Computed values

We ran r2SCAN on Zr15WO9N16 (R3) and found that its heat of formation is -2.30 eV per atom.
When KNOF2 (Pnma, #62) is calculated with r2SCANh, the heat of formation is -1.43 eV per atom.
When InVO3 (Pnma, #62) is calculated with r2SCAN+U, the heat of formation is -2.17 eV per atom.
When TlBa2F7 (P2_12_12_1, #19) is calculated with r2SCAN, the heat of formation is -3.37 eV per atom.
When AgS3O10 (C2/c) is calculated with r2SCAN, the heat of formation is -1.08 eV per atom.
We ran r2SCAN+rVV10 on GeTe2 (P-3m1, #164) and found that its heat of formation is 0.05 eV per atom.
When ZrSeS (P3m1, #156) is calculated with r2SCAN+rVV10, the heat of formation is -1.69 eV per atom.
When NdAlO3 (R-3c) is calculated with HSE06, the heat of formation is -3.40 eV per atom. Experimentally, NdAlO3 (R-3c) has a formation enthalpy of -1794.1 kJ/mol, or -3.7189 eV/atom (perovskite, 298 K).